DFT results

Crystal; Space group; Case; Theory; Remark; E_vac − EF [eV]
Hf2ZnN; -; (11-20) film, about 10 Å thick (on the ordered crystal's own axes), with Mg for the outermost Zn; HSE03; doubtful: this k-mesh is coarse for a metal; 3.43
rhombohedral LaY2ScIn4 intermetallic; No. 166; (11-20) face, 13.1 Å film; r2SCAN meta-GGA; -; 3.49